DFT results

We ran PBE on a (11-20) slab of rhombohedral SSe$_2$Te$_2$Zn$_5$ (space group R3m, No. 160) (film thickness 4.1 Å) and found that its ⟨d$_{NN}$⟩ is 2.411 Å, its distance between the top and bottom atomic planes of the slab is 2.878 Å and its shortest interatomic distance is 2.274 Å.
When a (110) slab of zinc-blende GeSi (space group F-43m, No. 216) (slab thickness 4.0 Å, H-passivated) is calculated with WC, the E$_{vac}$ − E$_{CBM}$ is 2.94 eV.
We ran WC on a (0001) slab of A-type lutetium(III) oxide (space group P-3m1, No. 164) (film thickness 11.4 Å) and found that its E$_{vac}$ − E$_{CBM}$ is 2.82 eV. Experimentally, Lu2O3 (Ia-3) has an electron affinity of 2 eV.
When SiGe7 (space group Cm) is calculated with r2SCAN, the ΔE$_{mix}$ vs. P63/mmc Si and P63/mmc Ge is 5.693 meV/atom.
We ran PBE on a (001) slab of orthorhombic Fe$_3$Ni$_2$ (space group Immm, No. 71) (film thickness 20.0 Å) and found that its ⟨d$_{NN}$⟩ is 2.458 Å, its distance between the top and bottom atomic planes of the slab is 18.56 Å and its shortest interatomic distance is 2.416 Å.
When a B atom occupying a Si lattice site (B$_\text{Si}$) in tetragonal C$_3$GeSi$_4$ (space group I-42m, No. 121) (site fraction 1/16) is calculated with PBE, the ΔE$_{sub}$ is 1.45 eV.
When the (100) surface of LaPd2Sb2 (space group P4/nmm) (7.0 Å film) is calculated with rev-vdW-DF2, the WF is 4.20 eV.
We ran PBE+D3 on a Sb atom occupying a Te lattice site (Sb$_\text{Te}$) in tetragonal GaLi$_5$N$_2$Te (space group P4/mmm, No. 123) (site fraction 1/4) (remark: doubtful: the moment doesn't fit the electron count, so bands are partly filled on this k-mesh) and found that its total magnetization of the cell is 0.852 μ_B and its max. atomic spin moment m$_s$ is 0.246 μ_B.
We ran LDA on a sheet of MoWS4 (space group C2/m) (2 layers) and found that its ionisation energy is 5.58 eV.
We ran PBE on the (10-10) surface of α-Ta2C (space group P-3m1) (13.5 Å film) and found that its ⟨d$_{NN}$⟩ is 2.168 Å, its distance between the top and bottom atomic planes of the slab is 12.18 Å and its shortest interatomic distance is 2.106 Å.
We ran PBE on a (100) slab of orthorhombic CNTi$_4$ (space group Cmmm, No. 65) (film thickness 10.6 Å) and found that its WF is 3.61 eV.
When orthorhombic MnO$_4$V (space group Cmmm, No. 65) is calculated with r2SCAN, the density of electronic states g(E) within roughly 0.4 eV on either side of the Fermi level is 0.256 states/eV per atom, the spin polarization P close to the Fermi level is 84.36 % and the max. atomic spin moment m$_s$ is 2.638 μ_B.
We ran HSE06@PBE on a (010) slab of monoclinic AsPSiZn (space group Cc, No. 9) (film thickness 11.6 Å) and found that its calculated direct gap E$_g$,dir is 1.745 eV.
When a (010) slab of orthorhombic AlAs$_3$Ga$_2$ (space group Imm2, No. 44) (film thickness 6.1 Å) is calculated with HSE06@PBE, the E$_{vac}$ − E$_{CBM}$ is 4.66 eV.
We ran LDA on a two-dimensional (2D) nanosheet of rhombohedral NiBr$_2$ (nickel dibromide) (space group R-3m, No. 166) (N = 2 layers) and found that its max. atomic spin moment m$_s$ is 1.344 μ_B.
When a (11-20) slab of rhombohedral Be$_3$HgS$_2$Se$_2$ (space group R3m, No. 160) (film thickness 7.3 Å) is calculated with PBE, the calculated direct gap E$_g$,dir is 1.954 eV.